Computed values

## Pt3SSe5, N replacing S (N_S) in a sheet, 1 out of 4
GGA-PBEsol results
substitution energy: 3.14 eV

## Ba3SrF4Cl4 [I4mm]
GGA-PBE results
longitudinal speed of sound in a polycrystal: 3.898 km/s
transverse speed of sound in a polycrystal: 2.037 km/s
elastic Debye temperature: 237.5 K